Task: estimate the PET-OMAD-S (machine-learned potential) result for WAs2 (C2/m) (+2.4% biaxial strain in the (001) plane).
Answer: V/N 17.2 Å^3/atom

Task: estimate the SCAN result for VTiO₄ (I4̄m2, tetragonal) (remark: doubtful: it includes the strain energy of another functional's geometry).
Answer: E_form -3.01 eV/atom

Task: estimate the r2SCAN result for Ga₂Fe (Fddd, orthorhombic).
Answer: electron effective mass m* 4.50 m0

Task: estimate the HISS result for Zn₄Pt₃ (R3̄m, rhombohedral).
Answer: DOS within ~0.2 eV of EF 0.307 states/eV per atom